Calculated properties

According to r²SCAN, VPaPbO5 (C2/c) has an effective density of valence states at 300 K of 1.1e+20 per cm³ and a distance to the next valence band of its spin of 0.09 eV.